Si dangling bond (backed by three C) with added NH2 near the interface of nitrided SiO2 on the polar faces of 4H-SiC, 0.7 Å into the 4H-SiC from interface 1, the Si face, (0001), of 4H-SiC against nitrided SiO2 by HSE06 (remark: one site in one model; its depth differs with its charge) => total spin moment in charge state 0 0.00 μ_B
zinc-blende InAs (space group F$\bar{4}$3m), tungsten substituting for indium (W$_\text{In}$), charge +1, 2 unpaired electrons, no free-carrier scattering, 1e20 defects/cm³ by HSE06 (partly with r2SCAN force constants) + T-matrix and Boltzmann transport (remark: the same calculation in r2SCAN missed its lab check on dopants that give free carriers; the defect's scattering is probably a little low; leaves out scattering by the defect's spin or reorientation) => κ$_{lat}$ at 300 K with the defect modeled as a pure force-constant perturbation 20.7 W/(m·K)